Calculated properties

We ran r2SCAN on an O atom (bonded to 1 In, 1 Ga and 1 Zn; 3.79 Å from the defect) at interstitial H (charge -1; as H on metal; nearest metals In at 1.8 Å, In at 2.9 Å, Zn at 3.3 Å, In at 3.4 Å and Zn at 3.5 Å) in a-InGaZnO4 (low density, 5.24 g/cc) (remark: such values missed their lab check; a learned potential made the glass; usually not the lowest form at this charge) and found that its oxygen-17 quadrupolar coupling C_Q is 5.91 MHz and its asymmetry η_Q of the quadrupole coupling tensor is 0.07.